DFT results

Zn2SeO (P-4m2) by DFT (PBEsol) -> heat of formation -0.95 eV per atom
1T-TiS2 (P-3m1) by RPA@r2SCAN -> heat of formation -1.50 eV per atom; vs experimental value: formation enthalpy -407.1 kJ/mol (A (low-temperature solid), 298 K)
CH3BCl5NSi (P21/m) by DFT-LDA -> heat of formation -0.98 eV per atom
Mg-Sc-Ag-Zn compound MgSc4Ag2Zn (R-3m) by optB86b-vdW -> heat of formation -0.24 eV per atom
CeAg3Sb2 (cerium silver antimonide) (P-3m1) by SevenNet-0 (machine-learned potential) -> heat of formation -0.34 eV per atom
Sc2Rh6B (scandium rhodium boride) (Fm-3m) by DFT (PBEsol) -> heat of formation -0.76 eV per atom
Ag2ZrSe3 (Cmc21) by MACE-MPA-0 (machine-learned potential) -> heat of formation -0.59 eV per atom
Cr4AgZnSe8 (F-43m) by optPBE-vdW -> heat of formation -0.51 eV per atom